Computed values

| Crystal | Symmetry | Case | Theory | Remark | Atomic spin population (Voronoi partitioning) [electrons] |
|---|---|---|---|---|---|
| Hf1 O2 | Pca2₁, #29 | Oᵢ–Zr_Hf complex, charge -1, spin 1/2, about C1 symmetry, nucleus: Hf with 8 O at 2.02 to 2.88 Å, 2.88 Å from the atom with the most spin | r2SCAN on HSE06 geometries | this charge is never the stable one; the electron may be partly the host's own | -0.008 |